| Formula | Symmetry | Functional | States at the Fermi level per eV per atom of its element (Sr 4d) | States at the Fermi level per eV per atom of its element (Sn 5s) | States at the Fermi level per eV per atom of its element (Sn 5p) | States at the Fermi level per eV per atom of its element (O 2p) |
|---|---|---|---|---|---|---|
| Sn3Sr7O2 | Cmmm, No. 65 | r²SCAN | 0.23 | 0.028 | 0.74 | 0.014 |